Computed values

formula, symmetry, case, functional, calculated direct band gap [eV]
Sc3AlN4 (scandium aluminum nitride), "Pm-3m, No. 221", P = 20 GPa, HSE06, 1.265
InSr2NaI2Br4, "P1, No. 1", -, HSE06, 4.183